Calculated properties

- CaF2(111), ligand transfer F* + Hhfac → hfac* + HF, which hands hfac to a top Ca atom (originally bonded to 7 F), 1.52 nm² cell: HSE06-D3(BJ)//r2SCAN+rVV10 (remark: not checked against measurements) adsorption energy before reaction (negative if bound) -0.82 eV, reaction energy ΔE = E(separated products) − E(separated reactants) 0.09 eV